## baddeleyite (ZrO2), zirconium-site vanadium, charge +2, spin 1/2, about C1 symmetry, nucleus: O with 1 V at 1.85 Å and 3 Zr at 2.32 to 2.89 Å, 2.42 Å from the atom with the most spin
hybrid DFT (HSE06) results
remark: a lower, rearranged state exists
isotropic ¹⁷O hyperfine coupling a: -23.9 MHz
axial ¹⁷O hyperfine coupling b (A∥ = a + 2b): -19.0 MHz
quadrupole coupling eQVzz/h of ¹⁷O: 2.25 MHz
field-gradient asymmetry η: 0.55
net spin on the atom (in its Voronoi cell): 0.117 electrons
net s spin on the atom (in its PAW sphere): 0.004 electrons

## HfO2 in Pca21, Ti_Hf–V_O pair, charge -1, spin 1/2, on the O site with 4 Hf at a mean 2.18 Å, about C1 symmetry, nucleus: O with 1 Ti at 1.99 Å and 2 Hf at 2.06 to 2.10 Å, 1.99 Å from the atom with the most spin
PBEsol on HSE06 geometries results
remark: the electron may be partly the host's own
isotropic ¹⁷O hyperfine coupling a: 3.48 MHz
axial ¹⁷O hyperfine coupling b (A∥ = a + 2b): -0.79 MHz
quadrupole coupling eQVzz/h of ¹⁷O: 1.43 MHz
net spin on the atom (in its Voronoi cell): 0.003 electrons

## ordered Hf0.5Zr0.5O2 in Pc, La_Zr–Ti_Hf pair, polar orthorhombic phase, Hf and Zr in alternate (001) planes, charge 0, spin 1/2, about C1 symmetry, nucleus: O with 1 O at 2.13 Å, 1 Hf at 2.14 Å, 2 Zr at 2.17 to 2.22 Å and 1 Ti at 2.59 Å, with the most spin
hybrid DFT (HSE06) results
remark: a lower, rearranged state exists
isotropic ¹⁷O hyperfine coupling a: -68.1 MHz
axial ¹⁷O hyperfine coupling b (A∥ = a + 2b): -86.6 MHz
quadrupole coupling eQVzz/h of ¹⁷O: -8.40 MHz
field-gradient asymmetry η: 0.16
net spin on the atom (in its Voronoi cell): 0.533 electrons
net s spin on the atom (in its PAW sphere): 0.012 electrons

## cubic Y2O3 in Ia-3, Ni on Y's site, charge -2, spin 1/2, on the Y site with 6 O at a mean 2.28 Å, about C1 symmetry, nucleus: O with 3 Y at 2.16 to 2.22 Å, 2.95 Å from the atom with the most spin
DD-PBE0 on HSE06 geometries results
isotropic ¹⁷O hyperfine coupling a: -4.55 MHz
axial ¹⁷O hyperfine coupling b (A∥ = a + 2b): -1.96 MHz
quadrupole coupling eQVzz/h of ¹⁷O: -0.89 MHz
net spin on the atom (in its Voronoi cell): 0.010 electrons

## tetragonal SrTiO3 in I4/mcm, Ir_Ti defect, charge +2, spin 3/2, about C1 symmetry, nucleus: O with 2 Ti at 1.87 to 2.05 Å and 2 Sr at 2.67 to 2.69 Å, 4.28 Å from the atom with the most spin, mean of 2 alike
hybrid DFT (HSE06) results
remark: some of the distortion may be the host's own
isotropic ¹⁷O hyperfine coupling a: -0.45 MHz
axial ¹⁷O hyperfine coupling b (A∥ = a + 2b): -0.63 MHz
quadrupole coupling eQVzz/h of ¹⁷O: -1.02 MHz
field-gradient asymmetry η: 0.10
net spin on the atom (in its Voronoi cell): 0.009 electrons
net p spin on the atom (in its PAW sphere): 0.008 electrons

## rutile TiO2 in P42/mnm, Cr_Ti defect, charge -1, spin 3/2, about D2h symmetry, nucleus: O with 2 Ti at 1.89 to 1.94 Å and 1 Cr at 1.98 Å, 1.98 Å from the atom with the most spin, mean of 4 alike
hybrid DFT (HSE06) results
isotropic ¹⁷O hyperfine coupling a: 2.57 MHz
axial ¹⁷O hyperfine coupling b (A∥ = a + 2b): 1.14 MHz
quadrupole coupling eQVzz/h of ¹⁷O: 2.20 MHz
field-gradient asymmetry η: 0.87
net spin on the atom (in its Voronoi cell): 0.017 electrons
net s spin on the atom (in its PAW sphere): -0.001 electrons

## sapphire (Al2O3), Co_i defect, charge +1, spin 1, about S6 symmetry, nucleus: O with 4 Al at 1.88 to 2.03 Å and 1 Co at 2.05 Å, 2.05 Å from the atom with the most spin, mean of 6 alike
hybrid DFT (HSE06) results
isotropic ¹⁷O hyperfine coupling a: -19.0 MHz
axial ¹⁷O hyperfine coupling b (A∥ = a + 2b): -3.94 MHz
quadrupole coupling eQVzz/h of ¹⁷O: 1.74 MHz
field-gradient asymmetry η: 0.28
net spin on the atom (in its Voronoi cell): 0.029 electrons
net s spin on the atom (in its PAW sphere): 0.004 electrons

## alpha-quartz SiO2 in P3221, C_Si–Zr_Si pair, charge -1, spin 1/2, about C1 symmetry, nucleus: O with 1 C at 1.37 Å and 1 Si at 1.62 Å, 1.37 Å from the atom with the most spin
PBEsol on HSE06 geometries results
remark: a lower, rearranged state exists
isotropic ¹⁷O hyperfine coupling a: -3.64 MHz
axial ¹⁷O hyperfine coupling b (A∥ = a + 2b): -14.7 MHz
quadrupole coupling eQVzz/h of ¹⁷O: -8.14 MHz
net spin on the atom (in its Voronoi cell): 0.082 electrons

## MgO in Fm-3m, Ga on Mg's site next to Na on Mg's site, charge -1, spin 1/2, about C2v symmetry, nucleus: O with 4 Mg at 2.02 to 2.12 Å, 1 Ga at 2.09 Å and 1 Na at 2.23 Å, 2.09 Å from the atom with the most spin, mean of 2 alike
hybrid DFT (HSE06) results
remark: this charge is never the stable one
isotropic ¹⁷O hyperfine coupling a: -114 MHz
axial ¹⁷O hyperfine coupling b (A∥ = a + 2b): -10.9 MHz
quadrupole coupling eQVzz/h of ¹⁷O: -2.31 MHz
field-gradient asymmetry η: 0.87
net spin on the atom (in its Voronoi cell): 0.073 electrons
net s spin on the atom (in its PAW sphere): 0.012 electrons

## hafnon (HfSiO4), P_Si–V_Si pair, charge 0, spin 1/2, about C1 symmetry, nucleus: O with 1 O at 1.31 Å, part of the defect and with the most spin
r²SCAN on HSE06 geometries results
remark: in a test radical the isotropic part was over 25% off the all-electron value
isotropic ¹⁷O hyperfine coupling a: -97.8 MHz
axial ¹⁷O hyperfine coupling b (A∥ = a + 2b): -114 MHz

## rutile GeO2, Ga_Ge defect, charge 0, spin 1/2, about Cs symmetry, nucleus: O with 2 Ge at 1.84 to 1.86 Å and 1 Ga at 1.95 Å, 2.75 Å from the atom with the most spin, mean of 2 alike
r²SCAN on HSE06 geometries results
remark: in a test radical the isotropic part was over 25% off the all-electron value
isotropic ¹⁷O hyperfine coupling a: -3.50 MHz
axial ¹⁷O hyperfine coupling b (A∥ = a + 2b): -5.45 MHz

## hexagonal La2O3 in P-3m1, Hf_La–N_O pair, charge +1, spin 1/2, on the O site with 6 La at a mean 2.73 Å, about C1 symmetry, nucleus: O with 1 Hf at 2.12 Å and 3 La at 2.47 to 2.58 Å, 2.63 Å from the atom with the most spin
hybrid DFT (HSE06) results
remark: this charge is never the stable one
isotropic ¹⁷O hyperfine coupling a: -22.1 MHz
axial ¹⁷O hyperfine coupling b (A∥ = a + 2b): -12.7 MHz
quadrupole coupling eQVzz/h of ¹⁷O: -1.14 MHz
field-gradient asymmetry η: 0.35
net spin on the atom (in its Voronoi cell): 0.075 electrons
net s spin on the atom (in its PAW sphere): 0.003 electrons

## monoclinic Ga2O3, Fe_Ga–Mg_Ga pair, charge 0, spin 2, on the Ga site with 6 O at a mean 2.00 Å and the Ga site with 6 O at a mean 2.00 Å, about C1 symmetry, nucleus: O with 1 Fe at 1.79 Å, 1 Ga at 1.88 Å and 1 Mg at 2.13 Å, 1.79 Å from the atom with the most spin
PBEsol on HSE06 geometries results
isotropic ¹⁷O hyperfine coupling a: -6.30 MHz
axial ¹⁷O hyperfine coupling b (A∥ = a + 2b): 4.84 MHz
quadrupole coupling eQVzz/h of ¹⁷O: -5.04 MHz
net spin on the atom (in its Voronoi cell): 0.184 electrons